Simulation summary

formula & system & functional & remark & Ru-I distance at the transition state (a bond that the reaction forms) [Å] & Ru-I distance at the transition state (a bond that the reaction breaks, shorter of two) [Å] & Ru-I distance at the transition state (a bond that the reaction breaks, longer of two) [Å] & lower bound on the transition state's imaginary frequency [cm-1] \\
\hline
Ru(0001) with 1.0 I per nm² on its terrace & etch step *Ru + *I → RuI(g) (the Ru is an adatom, and takes I from the terrace), 1.01 nm² cell & r2SCAN+rVV10 & the saddle covers only part of the step & 4.40 & 2.68 & 3.30 & 51 \\